Calculated properties

formula, space group, case, method, result
AgGaTeS, Pna21, "temperature: 900, bands: hse06, carriers: electrons, doping: 19", r2SCAN's bands fitted to HSE06's (with spin-orbit coupling), "electronic band gap used (HSE06 hybrid functional, spin-orbit effects included) 1.76 eV"
Sb4B2O9, P21, "gap: HSE06, wavelength: 589, thickness: 500", r2SCAN with independent particles and HSE06's gap, polarization anisotropy of the absorption onset 0.33 eV; optical absorption coefficient α at 589 nm 0.00 per μm; theoretical maximum solar cell efficiency for a film 500 nm thick 0.0 %; electronic contribution to the relative permittivity at the independent-particle level 2.79; V-number 23.8
Nb19Ge5, P2/m, (010)-oriented surface, r²SCAN, γ_surf 2.25 J/m^2
GaAlTeO6, P42nm, -, r²SCAN, total magnetic moment per atom 0.00 μB/atom
Mn2GeSi, P21, (10-2) surface, r²SCAN, E_vac − EF 4.38 eV
Se3S, P3121, "temperature: 600, bands: hse06, doping: 19", r2SCAN's bands fitted to HSE06's (with spin-orbit coupling), "bandgap of the input band structure (HSE06 with spin-orbit coupling, negative if the bands overlap) 1.89 eV"
CaO2, C2/c, -, r2SCAN+rVV10, V/N 12.2 Å³/atom
NbTe3Br, C2/c, "temperature: 600, bands: hse06, carriers: electrons, doping: 19", "strained cells' levels (r2SCAN, without spin-orbit coupling)", deformation potential constant E1 for electrons 0.5 eV
LaAc2BiThO4Te, P4/nmm, -, HSE, enthalpy of formation -2.97 eV per atom
wurtzite MnN, -, -, r²SCAN, volumetric mass density 5.20 g/cm3; signed distance to the hull of all other phases (positive above) 183 meV atom⁻¹; cohesive energy 4.41 eV per atom; density of states at the Fermi level 0.42 per eV per atom
CdPt3O6, Cmmm, (021)-oriented surface, r²SCAN, γ_surf 1.27 J/m^2
SnGe3Si4, I-42m, -, HSE, enthalpy of formation 0.07 eV per atom
HgCdAsBr, P2/m, -, HSE, calculated VBM–CBM gap 1.67 eV
Gd5Ti2TaO14, P1, -, "HSE06, on the structure from r2SCAN", optical dielectric constant 4.47
CaCuP3, P212121, -, r²SCAN, enthalpy of formation -0.61 eV per atom
CaY2Au6, I4/mmm, (114)-oriented surface, r²SCAN, E_vac − EF 3.39 eV
Ag2MgSiTe4, I-4, -, HSE, calculated direct band gap 1.78 eV
In2MoS2, R-3m, -, vdW-DF-cx, enthalpy of formation -0.55 eV per atom
Li4Au2InSn, P-4m2, -, "r2SCAN, harmonic", "lowest optical phonon frequency ω_opt(Γ) in r2SCAN (< 0 if imaginary) 33 cm⁻¹; max. phonon frequency at q = 0 (r2SCAN, without NAC) 362 cm⁻¹; lowest r2SCAN vibrational frequency among modes that double the unit cell (negative for an imaginary mode) 30 cm⁻¹; max. imag. phonon freq. (r2SCAN, listed as negative, 0 if none) 0 cm⁻¹; r²SCAN maximum phonon frequency ω_max 363 cm⁻¹; first moment of the normalized r2SCAN phonon density of states 190 cm⁻¹"
CdIn, I41md, -, "r2SCAN, for the best-conducting or the mean polarisation", ħω_p of the lowest plasmon (most conductive polarisation or polarisation average) 9.20 eV
Cs2CdSnTe4, I-42m, -, r2SCAN+rVV10, total magnetic moment per atom 0.00 μB/atom
BiSe2, C2/m, -, r2SCAN+rVV10, total magnetic moment per atom 0.00 μB/atom
HfMo, Pm-3m, -, G₀W₀@r2SCAN, G0W0 electron lifetime at 2 eV 6.0 fs; single-shot GW inelastic MFP of excited electrons at 2 eV 4.5 nm; single-shot GW inelastic MFP of excited electrons at 5 eV 1.2 nm; G0W0 quasiparticle lifetime of holes 2 eV below the Fermi level 2.1 fs; inelastic mean free path (IMFP) of 2 eV holes from G₀W₀ 0.9 nm
CdSc2O4, Pnma, -, HSEsol, total magnetic moment per atom 0.00 μB/atom